| formula | space group | system | method | result |
|---|---|---|---|---|
| Ga<sub>8</sub>RhSc<sub>2</sub> | Cmmm | Hf on the Sc site (HfSc), substituted fraction x = 1/6 | r²SCAN+SOC | electronic DOS in a window of about ±0.4 eV centered on the Fermi energy 0.301 states/eV per atom |
| Ag5Ge2O6 | P-31m | neutral Ge-on-Ag antisite (10-fold site), 39-atom cell | HSE06 | electronic DOS in a window of about ±0.4 eV centered on the Fermi energy 0.117 states/eV per atom |
| Pd6Ge2S | P-62m | Mn substituting for Pd (4-fold site), 8.33% Mn | HSE06 | electronic DOS in a window of about ±0.4 eV centered on the Fermi energy 0.327 states/eV per atom; near-E<sub>F</sub> spin polarization 7.65 %; net spin magnetic moment per cell 3.969 μ_B; maximum atom-resolved spin moment 4.159 μ_B |
| AlTa<sub>4</sub>Ge | P4/mcc | Ti on the Ta site (TiTa), substituted fraction x = 1/16 | r²SCAN | electronic DOS in a window of about ±0.4 eV centered on the Fermi energy 0.561 states/eV per atom |
| NbAuAl | I4mm | neutral Au vacancy, 27-atom cell | r²SCAN | electronic DOS in a window of about ±0.4 eV centered on the Fermi energy 0.462 states/eV per atom |
| AgCuSnTe3 | P21/m | - | HSEsol | electronic DOS in a window of about ±0.4 eV centered on the Fermi energy 0.417 states/eV per atom |
| Al<sub>3</sub>GdC<sub>3</sub> | P6<sub>3</sub>/mmc | neutral C-site vacancy (VC) (3-fold site), 42-atom supercell | r²SCAN | electronic DOS in a window of about ±0.4 eV centered on the Fermi energy 0.105 states/eV per atom; near-E<sub>F</sub> spin polarization 19.89 %; net spin magnetic moment per cell 43.52 μ_B; maximum atom-resolved spin moment 7.066 μ_B |
| Ta<sub>2</sub>PdS<sub>4</sub>Se<sub>2</sub> | C2/m | - | r²SCAN+D3(BJ) | electronic DOS in a window of about ±0.4 eV centered on the Fermi energy 0.138 states/eV per atom |